{"formula": "V3Se", "sg": "Pm-3n, cubic", "case": "in the unit cell of Nb3Se", "xc": "r2SCAN", "lowest ω_opt(Γ) (< 0 if imaginary) [cm^-1]": -86.90}
{"formula": "Heusler AlPd2Zr", "case": "(001) in-plane biaxial strain of +3%, no out-of-plane cell relaxation", "xc": "PBEsol", "lowest ω_opt(Γ) (< 0 if imaginary) [cm^-1]": 41.22}
{"formula": "Be6S5O", "sg": "P31m, trigonal", "case": "+0.8% (0001) biaxial strain", "xc": "PBEsol+D3(BJ)", "lowest ω_opt(Γ) (< 0 if imaginary) [cm^-1]": 170.2, "average ε∞": 5.366, "mean long-wavelength refractive index": 2.316, "optical anisotropy Δn (ne − no)": 0.023}
{"formula": "zinc blende cadmium selenide", "case": "-1.5% axial strain in the [110] direction", "xc": "SevenNet-l3i5 (machine-learned potential)", "lowest ω_opt(Γ) (< 0 if imaginary) [cm^-1]": 162.0}
{"formula": "ZnAl2SnBi4", "sg": "I-42m", "xc": "PET-OMAD-S (machine-learned potential)", "lowest ω_opt(Γ) (< 0 if imaginary) [cm^-1]": 33.89}
{"formula": "Rh2LaSi2N", "sg": "I4/mmm, tetragonal", "case": "+4.5% (100) biaxial strain", "xc": "r2SCAN", "lowest ω_opt(Γ) (< 0 if imaginary) [cm^-1]": 91.29}
{"formula": "Sn2PtNi", "sg": "P-3m1, trigonal", "case": "in the unit cell of NiPtBi2", "xc": "HSE06", "lowest ω_opt(Γ) (< 0 if imaginary) [cm^-1]": 89.82}
{"formula": "Sn4CO", "sg": "P2/m, monoclinic", "xc": "PBEsol", "lowest ω_opt(Γ) (< 0 if imaginary) [cm^-1]": -128.2}
{"formula": "double perovskite TaScBa2O6", "sg": "Fm-3m, cubic", "xc": "r2SCAN", "lowest ω_opt(Γ) (< 0 if imaginary) [cm^-1]": 112.7, "average ε∞": 4.552, "mean long-wavelength refractive index": 2.134, "optical anisotropy Δn (ne − no)": 0.000}
{"formula": "TiIrP", "sg": "F-43m", "case": "at 2 GPa", "xc": "SevenNet-0 (machine-learned potential)", "lowest ω_opt(Γ) (< 0 if imaginary) [cm^-1]": 162.0}
{"formula": "ZnSnSeTe", "sg": "Pmn21, orthorhombic", "xc": "r2SCAN+rVV10", "lowest ω_opt(Γ) (< 0 if imaginary) [cm^-1]": 16.08}
{"formula": "SrSeS", "sg": "Cmcm, orthorhombic", "xc": "LDA", "lowest ω_opt(Γ) (< 0 if imaginary) [cm^-1]": -46.80}